Formula & System & Method & Remark & Result \\
\hline
cassiterite (SnO2) & substitutional Cd impurity at the Sn site, charge 0, spin 1, about D2h symmetry, nucleus: O with 2 Sn at 2.04 Å and 1 Cd at 2.12 Å, 3.02 Å from the atom with the most spin, mean of 2 alike & HSE06 hybrid DFT & - & isotropic ¹⁷O hyperfine coupling a -23.6 MHz; axial ¹⁷O hyperfine coupling b (A∥ = a + 2b) -19.2 MHz; quadrupole coupling eQVzz/h of ¹⁷O 8.37 MHz; field-gradient asymmetry η 0.52; net spin on the atom (in its Voronoi cell) 0.229 electrons; net s spin on the atom (in its PAW sphere) 0.008 electrons \\
amorphous In-Ga-Zn-O (In:Ga:Zn = 2:3:1) & O atom (bonded to 2 Ga and 1 Zn; 3.56 Å from the defect) at an O vacancy holding one H (charge +1; as H on metal; the missing O was bonded to 2 Ga and 1 Zn; nearest metals Ga at 1.7 Å, Zn at 2.2 Å, Ga at 2.2 Å, Zn at 2.8 Å and Ga at 3.2 Å) & r2SCAN meta-GGA & such values missed their lab check; a learned potential made the glass; includes a lasting rearrangement of the glass & quadrupole coupling C_Q of ¹⁷O 5.34 MHz; field-gradient asymmetry η 0.60 \\